formula	space group	system	functional	remark	result
α-Al2O3	R-3c, no. 167	F-on-O substitution adjacent to an O vacancy (F_O–V_O), charge -1	r²SCAN	such values missed their lab check	initial-state O 1s core-level shift ΔEB with respect to the perfect crystal for the atom at 3.5 Å from the defect centre -0.22 eV; O 1s binding energy shift from the defect-free crystal in the initial-state approximation, for one atom 3.7 Å from the defect centre (lower value of 2 site types at this distance) -0.60 eV; initial-state ΔEB(O 1s) w.r.t. perfect crystal (one atom at r = 3.7 Å from defect center, higher-valued of 2 site types at this r) -0.37 eV; initial-state O 1s core-level shift ΔEB with respect to the perfect crystal for the atom at 4.2 Å from the defect centre -0.51 eV; initial-state O 1s core-level shift ΔEB with respect to the perfect crystal for the atom at 4.3 Å from the defect centre -0.68 eV
B1 BeO	-	stress-free, space group Fm-3m, pseudocubic axes a ≤ b ≤ c	LDA	the same calculation in PBEsol on the r2SCAN+rVV10 structure missed its lab check; the rock-salt cell is probably only metastable	high-frequency dielectric constant along a 3.66; b-axis optical permittivity 3.66; optical dielectric constant along the c axis 3.66
the gas-phase dissociative ionization e⁻ + ReOF3 → ReOF2 + F⁺ + 2 e⁻	-	-	r2SCAN-D4//ωB97X-D3(BJ)	not checked against measurements	thermochemical threshold Eth(0 K) 21.87 eV
4H-SiC(000-1) surface with each topmost C atom capped by one H atom	-	-	r2SCAN on r2SCAN+rVV10 geometries	-	ion-clamped dielectric constant in the middle of a thin slab, in the out-of-plane direction 6.6
gas-phase reaction Ru(mmp)2 → Ru(mmp) + mmp	-	mmp: 1-methoxy-2-methyl-2-propoxo	a collision-limit estimate on PBE0-D3(BJ)	not checked against measurements	upper limit of log10 k∞ (k∞ in s⁻¹) at 200 °C -24.4; upper limit of log10 k∞ (k∞ in s⁻¹) at 300 °C -16.3; upper limit of log10 k∞ (k∞ in s⁻¹) at 400 °C -10.6
PSG with a 1:8 P:Si atomic ratio (modeled as Si32P4O74)	-	reaction P-O + H2 → P-H + H-O of one molecule with one P-O bond, at one 1.58 Å bond picked for a low product, with the attacked P bonded to 4 O, and the leaving O to 1 P and 1 Si at an angle of 147° to the bond	transition-state theory on r2SCAN+rVV10	not checked against measurements; the glass is a bond-switching model; the highest of 2 saddles; the H passes by way of another atom; a higher saddle may lie on the way; no tunnelling or back reaction	pre-exponential factor including the ZPE term at 25 °C (log10 of the value in s⁻¹) 12.1; log10(k/s⁻¹) at 400 °C, with the molecule already next to the bond -4.1; reaction rate per bond at 400 °C in equilibrium with a gas reservoir at 1 bar (log10 of the value in s⁻¹) -9.6; pre-exponential factor including the ZPE term at 400 °C (log10 of the value in s⁻¹) 11.8; log10(k/s⁻¹) at 900 °C, with the molecule already next to the bond 2.5; reaction rate per bond at 900 °C in equilibrium with a gas reservoir at 1 bar (log10 of the value in s⁻¹) -2.7
Zr(HPO4)(OH)3(H2O)2⁻ (aq)	-	distorted octahedral, singlet, ligand bound by 1 phosphoryl O, protonated at phosphoryl O; ligand, in any protonation state: phosphate	B3LYP-D4/C-PCM with no outer waters	-	bond length from Zr to the ligand's phosphoryl O 2.110 Å; smallest Zr–O bond length to a hydroxido ligand 2.007 Å; length of the longest zirconium–hydroxide bond 2.019 Å; shortest zirconium–water bond length 2.338 Å; greatest zirconium–oxygen bond length to an aqua ligand 2.362 Å
Cl-covered Si(001)-2×1 with rebonded SB steps	-	reaction PH3(g) + Cl* → PH2* + HCl(g) (exchange with a surface group; the two bonds swap partners) at a surface Si atom that is rebonded to a step, 4.73 nm² cell	r2SCAN+rVV10	not checked against measurements	E_ads before reaction (negative = bound) -0.31 eV; reaction energy with both reactants and products at infinite separation 0.49 eV; reaction energy to the adsorbed product state, referenced to the separated reactants, before desorption 0.56 eV
m-Hf0.5Zr0.5O2 (001) slab in vacuum (P21/c, 6 cation layers)	-	Hf and Zr in alternate planes, with 1 × (O added as a peroxide) on each face per 27 Å² cell	HSE06 on r2SCAN+rVV10 geometries	this method missed its lab check; the k-mesh can miss a band edge	ionization energy from the bulk VBM at the surface with the higher vacuum level 8.61 eV; ionization energy (IE) from the bulk VBM to the lower of the two faces' vacuum levels 8.27 eV
monoclinic HfO2 in P21/c symmetry with an Zr fraction of 25% on the cation sites, dopants occupying neighbouring cation planes in turn, the planes normal to c of the polar phase	-	stress-free, Hf24Zr8O64 cell	r²SCAN	not checked against measurements	mean optical dielectric constant 4.63
unimolecular decomposition of WF4(OH)(g) to WF3(OH)(g) and F(g)	-	-	ωB97M-V//ωB97X-D3(BJ)	not checked against measurements	ΔE_diss(0 K) 4.78 eV
β-Si3N4	-	C-on-N substitution adjacent to a N vacancy (C_N–V_N), charge -1, spin 1/2, on the N site with 3 Si at a mean 1.73 Å and the N site with 3 Si at a mean 1.74 Å, about Cs symmetry, nucleus: N with 3 Si at 1.73 to 1.74 Å, 4.16 Å from the atom with the most spin, mean of 2 alike	HSE	-	isotropic hyperfine parameter A_iso of ¹⁴N 2.19 MHz; ¹⁴N dipolar HFCC A_dip (A∥ = A_iso + 2A_dip) 0.20 MHz; ¹⁴N nuclear quadrupole coupling constant -2.35 MHz; asymmetry parameter of the electric-field-gradient (EFG) tensor 0.15; net unpaired spin inside the atomic Voronoi polyhedron 0.004 electrons; PAW-sphere s spin population of the atom 0.001 electrons
gas-phase dissociative ionization e⁻ + Cu(NH2)(acac) → Cu(acac) + NH2⁺ + 2 e⁻	-	acac: acetylacetonato	ωB97M-V//ωB97X-D3(BJ)	not checked against measurements; the double hybrid and the other functionals disagree	thermochemical threshold Eth(0 K) 13.46 eV
O vacancy binding two H atoms in amorphous Ga-Zn-O (Ga:Zn = 1:1)	-	mean over sites	DD-PBE0 + transition-state theory with r2SCAN prefactors	a learned potential made the glass; not checked against measurements	log10 of the per-second rate, lowest barrier, for 2 M–H → H2 at charge 0 and 100 °C -6.0; log10 of the per-second rate, lowest barrier, for 2 M–H → H2 at charge 0 and 250 °C -0.4; log10 of the per-second rate, lowest barrier, for 2 M–H → H2 at charge 0 and 400 °C 2.8
clean Rh(111)	-	surface Rh atom (bonded to 9 Rh, and to Cl and Si of the adsorbate; 0.1 Å above the adsorbate-free surface's top heavy atom; one of 2 alike) beside reacted Si2Cl6 (split into 2 × Cl2Si (on Rh) and 2 × Cl (on Rh)), coverage 1.01 per nm²	PBEsol ΔSCF on r2SCAN+rVV10 geometries	its lab check passed, but had no case like this; other products may be lower	Rh 3d5/2 binding energy (referenced to the Fermi level, calibrated to one measured line) 306.89 eV; binding energy offset of the rhodium 3d5/2 photoemission peak from the substrate's own peak -0.33 eV
F_O in amorphous In-Ga-Zn-O (In:Ga:Zn = 5:1:6)	-	at an O site originally bonded to In at 2.03 Å, Zn at 2.05 Å, In at 2.09 Å, Zn at 2.44 Å	DD-PBE0	a learned potential made the glass; not checked against measurements; one site in one model	Ec − ε(+1/-1) -0.67 eV
a-InGaZnO4, surface OH number density = 6.9 per nm²	-	etch step HF(g) → F (on 1 In) + H (on 1 O) (HF splitting its H-F bond, starting over Zn and O), 1.16 nm² cell	HSE06-D3(BJ)//r2SCAN+rVV10	not checked against measurements; one patch of a glass that a learned potential made; the surface is metastable, as it has a lower form	reaction barrier with respect to the adsorbed reactant 0.22 eV; transition state energy with respect to the separated reactants -0.57 eV; reverse activation barrier, Ea,rev 0.18 eV
gas-phase electron-impact dissociative ionization RuH(PF3)2 + e⁻ → PF3⁺ + RuH(PF3) + 2e⁻	-	-	PBE0-D3(BJ)//ωB97X-D3(BJ)	not checked against measurements	thermochemical threshold Eth(0 K) 12.89 eV
amorphous HfO2 with 6.7 OH per nm²	-	reaction O-H* + HfI4 → O-HfI3* + HI at a full inhibitor layer of trimethoxy(propyl)silane (bound by Si(nPr)(OMe)3 + H* → SiC5H13O2* + CH4O; 2.5 per nm²), 1.19 nm² cell	rev-vdW-DF2//r2SCAN+rVV10	not checked against measurements; one patch of a glass that a learned potential made; the separated products may be too high	reaction energy to the fully separated products, referenced to the separated reactants -0.13 eV
non-crystalline SiO2 with 4.1 surface OH groups per square nanometer	-	reaction O-[C2H6ClSi]* + Ru(EtCp)2 → O-Ru(EtCp)* + [C2H6ClSi]EtCp (Ru(EtCp)2 = bis(ethylcyclopentadienyl)ruthenium) at a full inhibitor layer of dichlorodimethylsilane (bound by SiMe2Cl2 + H* → SiC2H6Cl* + HCl; 2.8 per nm²), less one molecule per cell,, 1.45 nm² cell	r2SCAN+rVV10	not checked against measurements; from a constrained structure, not a true saddle; one patch of a glass that a learned potential made; the slab has a lower form	ETS relative to the separated reactants 2.06 eV; energy barrier with respect to the adsorbed state 2.90 eV
the reaction CHCHCHCHC(C)O* + O* → CCHCHCHC(C)O* + OH* on Ir(211)	-	-	harmonic transition-state theory on rev-vdW-DF2	this method missed its lab check on barriers; a much lower path may exist	log10(kf/s⁻¹) at 200 °C, per site at unit coverages -7.0; log10(kf/s⁻¹) at 300 °C, per site at unit coverages -3.5; log10(kf/s⁻¹) at 400 °C, per site at unit coverages -1.1; log10 of the reverse reaction rate per site in s⁻¹ at unit coverages and 300 °C -2.0
wet-etch step in which aqueous OH⁻ cleaves Si(OH)3-H at the Si-H bond	-	3 further explicit waters, etchant at 1 mol/L, associative path	LC-ωPBE-D3(BJ)/SMD//B3LYP-D4	this method missed its lab check	Δ‡G at 25 °C (greatest increase from the reactants or any preceding local minimum) 52.0 kJ mol⁻¹; log10(k_Eyring/s⁻¹) per bond at 25 °C with 1 mol/L etchant 3.7
splitting of surface-bound MoO(NH)Cl into surface-bound MoONCl and one hydrogen adatom on the (001) face of beta-Mo2N terminated by molybdenum and nitrogen	-	-	optB88-vdW//rev-vdW-DF2	the same calculation in rev-vdW-DF2 missed its lab check	barrier height from the adsorbed reactant to the transition state 1.01 eV
adlayer of dmbd on Ru(0001)	-	1.59 nm² cell, dmbd: 2,3-dimethylbutadiene	r2SCAN+rVV10//rev-vdW-DF2	not checked against measurements	integral adsorption energy per adsorbate at 0.6 nm⁻² (negative if bound) -2.98 eV; integral adsorption energy per adsorbate at 1.3 nm⁻² (negative if bound) -2.87 eV; integral adsorption energy per adsorbate at 1.9 nm⁻² (negative if bound) -2.77 eV; integral adsorption energy per adsorbate at 2.5 nm⁻² (negative if bound) -2.64 eV
w-GaN:La with La at 16.7% of cation sites	-	(0001) film at -1% biaxial strain, one quasi-random Ga40La8N48 cell, uniform polarization reversal through the layered hexagonal structure	r2SCAN+rVV10	-	VTS per cation 26.52 Å^3; c/a at the transition state 1.736; theoretical bandgap energy (at the transition state) 1.3 eV
fcc Cu(100) with 7.8 O atoms per nm², deposited at random and annealed	-	mean of 2 samples, 102 Å² surface cell	LAK + Boltzmann transport	the same calculation in r2SCAN missed its lab check	degree of diffuse electron scattering, 1 - p (0 when purely specular) 0.775; surface-scattering contribution to the resistivity–thickness product per surface, thick-film limit 8.83 μΩ cm nm
gaseous BBr3(py)	-	name: tribromo(pyridine)boron	ωB97M-V without VV10//ωB97X-D3(BJ)	not checked against measurements	mean static electronic polarizability ⟨α⟩ 21.3 Å^3
the reaction EtCpH* → (EtCp)* + H* on Al-terminated RuAl(100)	-	EtCpH: 1-ethylcyclopentadiene	harmonic transition-state theory on r2SCAN+rVV10//rev-vdW-DF2	the same calculation in rev-vdW-DF2 missed its lab check on barriers	base-10 logarithm of the forward reaction rate constant in s⁻¹ at 200 °C 7.3; base-10 logarithm of the forward reaction rate constant in s⁻¹ at 300 °C 8.4; base-10 logarithm of the forward reaction rate constant in s⁻¹ at 400 °C 9.2; log10 of the reverse reaction rate per site in s⁻¹ at unit coverages and 300 °C 6.2; log₁₀ of the surface reaction probability per collision from the gas phase at 300 °C 0.0
Al,Ta-codoped polar orthorhombic HfO2 (Pca2₁) with 12.5% Al and 12.5% Ta on the cation sites	-	stress-free, one quasi-random Hf24Al4Ta4O64 cell, uniform polarization reversal through the tetragonal structure	HSE06 on r2SCAN+rVV10 geometries	not checked against measurements; the tetragonal structure is no minimum here, so the path may pass by others	energy barrier to polarisation reversal, ΔEb 32.8 meV per formula unit
unsupported (001) slab of rutile TiO2 (space group P42/mnm) containing 10 cation layers	-	2×2 cell, with 4 HCl taken up on each face per 84 Å² cell	one-shot HSE06 on r2SCAN+rVV10 orbitals and geometries	not checked against measurements; sensitive to the arrangement of H	change in ionization potential relative to the bare film (from the bulk VBM, averaged over both surfaces) 2.05 eV
dissociation of adsorbed MoCl4 into adsorbed MoCl3 and Cl on Cl-precovered Mo(110) (8.0 Cl atoms per nm²)	-	1.12 nm² cell	rev-vdW-DF2	this method missed its lab check on clean surfaces' barriers; the barrier may be far too high, as the path may not begin at the reactant's lowest pose	transition-state energy relative to that on the clean surface, both referenced to the gas phase 5.26 eV
SiCl3I(ads) → SiCl3(ads) + I(ads) on Si-terminated NiSi2(111)	-	-	optB88-vdW//rev-vdW-DF2	not checked against measurements	energy of reaction with all species adsorbed separately -1.22 eV